Calculated properties

| crystal | system | functional | remark | result |
|---|---|---|---|---|
| pristine am-Al2O3 surface | surface Al atom (bonded to 5 O; 2.2 Å below the surface's top heavy atom) | HSE06 ΔSCF on r2SCAN+rVV10 geometries | one small patch, and a learned potential made the glass | core-level Al 2p3/2 binding-energy shift (relative to the substrate's own line) 0.38 eV |
| bare RuAl(110) surface | surface Al atom (bonded to 6 Ru and 3 Al, and to F of the adsorbate; level with the adsorbate-free surface's top heavy atom) beside reacted ClF3 (split into Cl (on Al and Ru), F (on Al and Ru) and 2 × F (on Al)), adsorbate coverage of 1.00 per nm² | PBEsol ΔSCF on r2SCAN+rVV10 geometries | its lab check passed, but had no case like this; other products may be lower | core-level Al 2p3/2 binding-energy shift (relative to the substrate's own line) 0.64 eV |
| AlN(0001) with NH3 adsorbed on a quarter of the first-layer Al atoms and NH2 on all the others | Al atom (bonded to O and 2 C, and to N of the surface) of intact adsorbed AlMe2(OiPr), adsorbate coverage of 1.00 per nm² | HSE06 ΔSCF on r2SCAN+rVV10 geometries | its lab check passed, but had no case like this; the slab has an unscreened polarization field; the slab's own field lowers the top's lines by roughly 0.55 eV against the substrate's | core-level Al 2p3/2 binding-energy shift (relative to the substrate's own line) -0.70 eV |
| bare NiAl(110) surface | surface Al atom (bonded to 6 Ni and 4 Al, and to Ni of the adsorbate; level with the adsorbate-free surface's top heavy atom) beside reacted Ni(CO)4 (split into C3NiO3 (on Al and Ni) and CO (on Ni)), adsorbate coverage of 1.08 per nm² | r2SCAN ΔSCF on r2SCAN+rVV10 geometries | its lab check passed, but had no case like this; other products may be lower | core-level Al 2p3/2 binding-energy shift (relative to the substrate's own line) -0.01 eV; initial-state part of the Al 2p3/2 shift (relative to the substrate's own line) 0.26 eV; final-state (screening) part of the Al 2p3/2 shift (relative to the substrate's own line) -0.27 eV |